r2SCAN meta-GGA run on ordered Sc0.5Ga0.5N (#129) finished: volume = 10.6 Å³ per atom
DFT (PBEsol) run on ordered Ge0.25Sn0.625Si0.125 (#35), -1.5% biaxial strain in the (001) plane finished: volume = 31.0 Å³ per atom
SevenNet-l3i5 (machine-learned potential) run on ordered Ta0.5Nb1.5Ni (#42) finished: G_VRH = 40.33 GPa, Hill Young's modulus E_H = 113.6 GPa, ν_VRH = 0.408, speed of sound (longitudinal, polycrystalline) = 5.076 km s⁻¹, shear sound speed (polycrystalline) = 2.001 km s⁻¹, Debye temperature Θ_D from the average sound velocity = 268.7 K
MS1 run on MoMnFeAl (#99), +1.2% biaxial strain in the (100) plane finished: volume = 12.7 Å³ per atom
DFT (PBEsol) run on Ni2AuZn3 (P4/mmm), on the lattice of Ni2AuCu3 finished: frequency of the lowest Γ-point optical mode (negative values denote imaginary frequencies) = 94.83 cm^-1
HSE06 hybrid DFT run on ScTaO4 (I-4m2) finished: crystallographic density D_x = 6.112 g/cc, mean nearest-neighbour (NN) spacing = 1.986 Å, lattice parameter a = 3.916 Å, unit-cell parameter c = 10.28 Å, mean distance between the scandium site and the 4 closest atoms = 2.049 Å
r²SCAN-L run on HfPdCu4 (#216) finished: calculated VBM–CBM gap = 0.00 eV
HISS run on Sc2ZrAl6 (#191) finished: calculated VBM–CBM gap = 0.00 eV
HSE06+BSE run on ordered Mg0.75Cd0.25O (#47) finished: n at 589 nm including e–h interaction = 1.967
r²SCANh run on AgHg2BSe4 (#82) finished: calculated VBM–CBM gap = 0.58 eV
DFT (PBEsol) run on Cd3SnSe4 (#121), +1% uniaxial strain along [100] (remark: without LO-TO splitting) finished: ω_max(Γ) = 176 cm^-1
HSE06+D3(BJ) run on SnF2Cl2 (#13), at 4.5 GPa finished: frequency of the lowest Γ-point optical mode (negative values denote imaginary frequencies) = 73.12 cm^-1